Simulation summary

We ran HSE06+D3(BJ) on ordered Ta<sub>0.5</sub>Nb<sub>0.5</sub>S<sub>2</sub> (space group P-6m2, hexagonal) (superlattice with a 3 + 3 repeat) and found that its density of states within about 0.4 eV of the Fermi energy is 0.565 states/eV per atom.
We ran GAM on MoWPt<sub>4</sub>Pd<sub>4</sub> (space group P2/m, monoclinic) (superlattice with a 1 + 1 repeat) and found that its density of states within about 0.4 eV of the Fermi energy is 0.788 states/eV per atom.